DFT results

formula	space group	case	theory	result
germanium disulfide (GeS$_2$)	I$\bar{4}$2d	-1.2% strain applied along the [110] axis	r2SCAN meta-GGA	strain energy 0.313 meV per atom; σ (uniaxial, tension positive) -0.252 GPa
NaAgPtF6	P312	-	optB88-vdW	computed band gap 1.64 eV
B$_2$NP	R3m	biaxial ε$_∥$ = +0.75%, (0001) plane	HISS	mean atomic volume 8.7 Å3/atom
Hf2CSe	R3m	-	DFT (PBEsol)	DOS within ~0.2 eV of E$_F$ 0.120 states/eV per atom; Voigt–Reuss–Hill shear modulus 126.8 GPa; polycrystalline Young's modulus (Hill) 306.3 GPa; C11 322.4 GPa; C12 80.12 GPa; C13 108.3 GPa